Simulation summary

a collision-limit estimate on PBE0-D3(BJ) with Lindemann falloff run on the gas-phase reaction Ir(CH2CHCHCH2)Cp → Ir(CH2CHCHCH2) + Cp (remark: not checked against measurements) finished: log10(k_max / s⁻¹) at 300 °C in 100 Pa N₂, with k_max an upper bound on the rate constant = -26.3
a collision-limit estimate on CCSD(T)//PBE0-D3(BJ) with Lindemann falloff run on gas-phase reaction Ru(CH3)Cp(CO)2 → RuCp(CO)2 + CH3 (remark: not checked against measurements) finished: log10(k_max / s⁻¹) at 300 °C in 100 Pa N₂, with k_max an upper bound on the rate constant = -3.2
a collision-limit estimate on ωB97M-V//PBE0-D3(BJ) with Lindemann falloff run on gas-phase reaction Al(Me-amd)(C2H5)2 → Al(Me-amd)(C2H5) + C2H5, Me-amd: N,N'-dimethylacetamidinate (remark: not checked against measurements) finished: log10(k_max / s⁻¹) at 300 °C in 100 Pa N₂, with k_max an upper bound on the rate constant = -11.3
a collision-limit estimate on r2SCAN-D4//PBE0-D3(BJ) with Lindemann falloff run on gas-phase reaction Rh(hfac)(CO)2 → Rh(hfac)(CO) + CO, hfac: hexafluoroacetylacetonate (remark: not checked against measurements) finished: log10(k_max / s⁻¹) at 300 °C in 100 Pa N₂, with k_max an upper bound on the rate constant = -3.6
a collision-limit estimate on PBE0-D3(BJ) with Lindemann falloff run on gas-phase reaction Pt(acac)2 → Pt(CH3C(O)CHCO)(acac) + CH3, acac: acetylacetonate (remark: not checked against measurements) finished: log10(k_max / s⁻¹) at 300 °C in 100 Pa N₂, with k_max an upper bound on the rate constant = -9.3
a collision-limit estimate on r2SCAN-D4//PBE0-D3(BJ) with Lindemann falloff run on gas-phase reaction SiBr2I2 → SiBr2I + I (remark: not checked against measurements) finished: log10(k_max / s⁻¹) at 300 °C in 100 Pa N₂, with k_max an upper bound on the rate constant = -8.5
a collision-limit estimate on PBE0-D3(BJ) with Lindemann falloff run on gas-phase reaction EtCpH → cyclo[C(CH2)CH2CHCHCH] + CH3, EtCpH: 1-ethylcyclopentadiene (remark: not checked against measurements) finished: log10(k_max / s⁻¹) at 300 °C in 100 Pa N₂, with k_max an upper bound on the rate constant = -6.5
a collision-limit estimate on ωB97M(2)//PBE0-D3(BJ) with Lindemann falloff run on the gas-phase reaction cyclo[C(CH3)CH2CH2CH2CH] → cyclo[C(CH3)CH2CH2CHCH] + H (remark: not checked against measurements) finished: log10(k_max / s⁻¹) at 300 °C in 100 Pa N₂, with k_max an upper bound on the rate constant = -15.5
a collision-limit estimate on ωB97M-V//PBE0-D3(BJ) with Lindemann falloff run on gas-phase reaction IrI3 → IrI2 + I (remark: not checked against measurements; a ground state's spin is unsure; spin-orbit coupling is treated only roughly) finished: log10(k_max / s⁻¹) at 300 °C in 100 Pa N₂, with k_max an upper bound on the rate constant = -0.3
a collision-limit estimate on ωB97M(2)//PBE0-D3(BJ) with Lindemann falloff run on gas-phase reaction Nb((CH3)3CN)(N(CH3)2)3 → Nb((CH3)3CN)(N(CH3)2)2 + N(CH3)2 (remark: not checked against measurements) finished: log10(k_max / s⁻¹) at 300 °C in 100 Pa N₂, with k_max an upper bound on the rate constant = -12.0
a collision-limit estimate on ωB97M(2)//PBE0-D3(BJ) with Lindemann falloff run on gas-phase reaction SiI2(CH3)2 → SiI(CH3)2 + I (remark: not checked against measurements) finished: log10(k_max / s⁻¹) at 300 °C in 100 Pa N₂, with k_max an upper bound on the rate constant = -12.2
transition-state theory on CCSD(T)//PBE0-D3(BJ) with Lindemann falloff run on the gas-phase reaction AlH2(MeCp) → AlH3 + cyclo[C(CH2)CHCHCHCH] (remark: the same calculation in ωB97M-V missed its lab check on main-group rates; the saddle lies below the separated products; a bond opens before this saddle, over an unknown barrier) finished: log10(k_max / s⁻¹) at 300 °C in 100 Pa N₂, with k_max an upper bound on the rate constant = -4.4
a collision-limit estimate on r2SCAN-D4//PBE0-D3(BJ) with Lindemann falloff run on gas-phase reaction chd → cyclo[CH2CHCHCHCHCH] + H, chd: 1,3-cyclohexadiene (remark: not checked against measurements) finished: log10(k_max / s⁻¹) at 300 °C in 100 Pa N₂, with k_max an upper bound on the rate constant = -9.3
transition-state theory on PBE0-D3(BJ) with Lindemann falloff run on gas-phase reaction Ni(Me-amd)2 → Ni(Me-amd)(CH3) + CH3NCNCH3, Me-amd: N,N'-dimethylacetamidinate (remark: the same calculation in ωB97M-V missed its lab check on main-group rates; the saddle lies below the separated products; a ground state's spin is unsure; a bond opens before this saddle, over an unknown barrier; the products need a change of spin) finished: log10(k_max / s⁻¹) at 300 °C in 100 Pa N₂, with k_max an upper bound on the rate constant = -6.6
a collision-limit estimate on ωB97M-V//PBE0-D3(BJ) with Lindemann falloff run on gas-phase reaction cyclo[C(CH3)CH2CH2CHCHCH] → cyclo[C(CH3)CHCH2CHCHCH] + H (remark: not checked against measurements) finished: log10(k_max / s⁻¹) at 300 °C in 100 Pa N₂, with k_max an upper bound on the rate constant = -12.2
a collision-limit estimate on CCSD(T)//PBE0-D3(BJ) with Lindemann falloff run on gas-phase reaction dmbd → CH3C(CH2)C(CH2)CH2 + H, dmbd: 2,3-dimethylbutadiene (remark: not checked against measurements) finished: log10(k_max / s⁻¹) at 300 °C in 100 Pa N₂, with k_max an upper bound on the rate constant = -17.0
a collision-limit estimate on PBE0-D3(BJ) with Lindemann falloff run on gas-phase reaction AlH(CH3)2 → AlH(CH3) + CH3 (remark: not checked against measurements) finished: log10(k_max / s⁻¹) at 300 °C in 100 Pa N₂, with k_max an upper bound on the rate constant = -12.3
a collision-limit estimate on PBE0-D3(BJ) with Lindemann falloff run on gas-phase reaction CHCCHCCCHCHO → CHCCHCCCH + HCO (remark: not checked against measurements) finished: log10(k_max / s⁻¹) at 300 °C in 100 Pa N₂, with k_max an upper bound on the rate constant = -10.8
a collision-limit estimate on CCSD(T)//PBE0-D3(BJ) with Lindemann falloff run on gas-phase reaction Al(C2H5)2F → Al(C2H5)2 + F (remark: not checked against measurements) finished: log10(k_max / s⁻¹) at 300 °C in 100 Pa N₂, with k_max an upper bound on the rate constant = -44.2
transition-state theory on PBE0-D3(BJ) with Lindemann falloff run on gas-phase reaction Al(CH3CH(CH2)CH3)2(CH2CHCH2) → AlH(CH3CH(CH2)CH3)(CH2CHCH2) + CH3C(CH2)CH3 (remark: the same calculation in ωB97M-V missed its lab check on main-group rates; the saddle lies below the separated products; a bond opens before this saddle, over an unknown barrier) finished: log10(k_max / s⁻¹) at 300 °C in 100 Pa N₂, with k_max an upper bound on the rate constant = 3.1
a collision-limit estimate on ωB97M-V//PBE0-D3(BJ) with Lindemann falloff run on gas-phase reaction SiH2I2 → SiHI2 + H (remark: not checked against measurements) finished: log10(k_max / s⁻¹) at 300 °C in 100 Pa N₂, with k_max an upper bound on the rate constant = -18.3
a collision-limit estimate on PBE0-D3(BJ) with Lindemann falloff run on gas-phase reaction SiI3CH2CHCH2 → CH2CHCH2 + SiI3 (remark: not checked against measurements) finished: log10(k_max / s⁻¹) at 300 °C in 100 Pa N₂, with k_max an upper bound on the rate constant = -5.4
a collision-limit estimate on ωB97M(2)//PBE0-D3(BJ) with Lindemann falloff run on the gas-phase reaction RuOF → RuO + F (remark: not checked against measurements; a ground state's spin is unsure; spin-orbit coupling is treated only roughly; the products need a change of spin) finished: log10(k_max / s⁻¹) at 300 °C in 100 Pa N₂, with k_max an upper bound on the rate constant = -34.6
a collision-limit estimate on PBE0-D3(BJ) with Lindemann falloff run on gas-phase reaction Ru(C6H6)(tmm) → Ru(tmm) + C6H6, tmm: trimethylenemethane (remark: not checked against measurements) finished: log10(k_max / s⁻¹) at 300 °C in 100 Pa N₂, with k_max an upper bound on the rate constant = -7.0